DFT results

O-precovered Ru(0001) (0.25 ML, hcp sites, 2×2), surface Ru atom (bonded to 9 Ru, and to S of the adsorbate; 1.2 Å below the adsorbate-free surface's top heavy atom) beside intact adsorbed EtSH, areal coverage of 0.99 per square nanometer
functional: PBEsol ΔSCF on r2SCAN+rVV10 geometries
remark: its lab check passed, but had no case like this
Ru 3d5/2 core-level binding energy relative to EF (calibrated against one experimental peak): 279.69 eV
EB(Ru 3d5/2) − EB(substrate Ru 3d5/2): -0.30 eV

bare RuAl (110) substrate, surface Ru atom (bonded to 6 Al and 4 Ru, and to Zr of the adsorbate; 0.2 Å below the adsorbate-free surface's top heavy atom) beside intact adsorbed ZrCl4, areal coverage of 1.00 per square nanometer
functional: r2SCAN ΔSCF on r2SCAN+rVV10 geometries
remark: its lab check passed, but had no case like this; its calibration, in a metal, may not carry over
Ru 3d5/2 core-level binding energy relative to EF (calibrated against one experimental peak): 278.93 eV